Computed values

According to r²SCAN+rVV10//rev-vdW-DF2, MoO2Br2 adsorbed on the Mo(321) surface precovered with 10.8 × 10^14 O atoms/cm² (1.11 nm² cell) (remark: the same calculation in rev-vdW-DF2 missed its lab check on clean surfaces; the layer rearranges into a higher form than its reference, and a lower one may exist) has an E_ad (negative = bound) of -3.96 eV.

According to RPBE//rev-vdW-DF2, CH3OH adsorbed on Ru(10-15) precovered with 8.9 CO per nm² (1.35 nm² cell) (remark: the same calculation in rev-vdW-DF2 missed its lab check on clean surfaces; the search may have missed a lower arrangement of the layer) has an E_ad (negative = bound) of 0.27 eV and a ΔΔE_ads vs. clean surface (positive = weaker binding) of 0.68 eV.

At the r²SCAN level, the (La_{Hf} + H_{i}) complex in ordered Hf0.5Zr0.5O2 (space group Pc, no. 7) (polar orthorhombic phase, Hf and Zr in alternate (001) planes, charge -2, C1 symmetry) shows a hydrogen–zirconium bond distance in the defect center of 2.012 Å and a total spin magnetic moment of 0 Bohr magnetons.

At the r²SCAN on HSE06 geometries level, In on Ga's site next to a vacancy of Ga in β-Ga2O3 (space group C2/m) (charge -1, spin 1, on the Ga site with 4 O at a mean 1.84 Å and the Ga site with 6 O at a mean 2.00 Å, about Cs symmetry, nucleus: O with 4 Ga at 1.87 to 2.09 Å, 2.74 Å from the atom with the most spin, mean of 2 alike) shows an electric quadrupole interaction constant eQV_zz/h of O-17 of -2.03 MHz and a net unpaired spin inside the atomic Voronoi polyhedron of 0.031 electrons.

According to HSE06, the (Ca_{Y} + Si_{Y}) complex in bixbyite yttrium oxide (charge -1, spin 1/2, on the Y site with 6 O at a mean 2.28 Å and the Y site with 6 O at a mean 2.28 Å, about C1 symmetry, nucleus: Ca with 6 O at 2.27 to 2.71 Å, part of the defect, 6.62 Å from the atom with the most spin) (remark: this charge is never the stable one; the isotropic part lacks core polarization) has an isotropic ⁴³Ca hyperfine coupling a of -0.37 MHz and an anisotropic ⁴³Ca hyperfine constant b (A∥ = a + 2b) of -0.02 MHz.

According to optB88-vdW//rev-vdW-DF2, N(CH3)2 on the mixed cobalt/silicon-terminated CoSi2 (110) surface (remark: the same calculation in rev-vdW-DF2 missed its lab check) has a formation energy relative to CH4(g), NH3(g) and H2(g) of 0.61 eV.

According to optB88-vdW//rev-vdW-DF2, the reaction SiBr2N(CH3)2* → SiBrN(CH3)2* + Br* on Si-terminated Mo5Si3(110) (remark: not checked against measurements) has an energy of reaction with all species adsorbed separately of -0.69 eV.

At the HSE06 on r²SCAN+rVV10 geometries level, the 2-cation-layer free-standing (100) slab of α-PbO2-structured GeO2 (Pbcn) (indexed on a 4.3 × 5.3 × 4.8 Å cell, bare) (remark: not checked against measurements; the film left that phase as it relaxed, and what it became depends on the search; the k-mesh can miss a band edge) shows an average ionization potential of the two surfaces of 9.36 eV, a χ (mean of both faces) of 5.41 eV and a computed E_gap (counting any surface states) of 3.95 eV.